A substitutional Sr impurity at the Si site (Sr_Si) in zinc-blende Ge0.5Si0.5 (ordered structure, neutral defect, Sr relaxed off-site, resembling an interstitial–vacancy pair) was studied in DFT-HSE06 (remark: rough, as its electronic state depends on the k-points), where its d(Sr–Ge) for the 2 closest Ge neighboring Sr or its starting site equals 2.90 Å and its d(Sr–Ge) for the 3rd–4th closest Ge atoms among the neighbours of Sr and of its original site equals 2.98 Å.